First-principles data

crystal  case  theory  remark  quadrupole coupling C_Q of ⁶⁷Zn [MHz]
amorphous Ga-Zn-O with Ga:Zn = 1:1  Zn atom (bonded to 4 O; 3.30 Å from the defect) at an O vacancy holding two H (charge 0; as two H on metals; the missing O was bonded to 2 Ga and 1 Zn; nearest metals Ga at 1.7 Å, Ga at 2.0 Å, Zn at 2.4 Å, Zn at 3.0 Å and Zn at 3.3 Å)  LAK on r²SCAN geometries  such values missed their lab check; a learned potential made the glass  -18.5